{"compound": "nickel phosphide Ni₃P", "space_group": "P1", "system": "oxygen dopant on a phosphorus site, 1 in 8", "method": "DFT-HSE06", "DOS within ~0.4 eV of E_F [states/eV per atom]": 0.375}
{"compound": "Ti-Ir-Ni-Al compound Ti₃Ir₂NiAl₃", "space_group": "P6̄2m", "system": "tin dopant on an aluminum site, 1 in 9", "method": "optB88-vdW", "remark": "doubtful: it includes the strain energy of another functional's geometry", "substitution energy E_sub [eV]": 0.95}
{"compound": "Ru-Ir-Co compound Ru₅Ir₆Co", "space_group": "Immm", "system": "(001) face, 11.3 Å film", "method": "DFT-r2SCAN", "nearest-neighbor distance averaged over all atoms [Å]": 2.597, "height difference between the highest and lowest nuclei in the film [Å]": 9.441, "shortest interatomic distance [Å]": 2.558}
{"compound": "CrAsO₄", "space_group": "Pnma", "system": "lead dopant on a chromium site, 1 in 8", "method": "PBEsol+U", "net μ_spin per cell [μB]": 20, "max. atomic spin moment m_s [μB]": 2.900}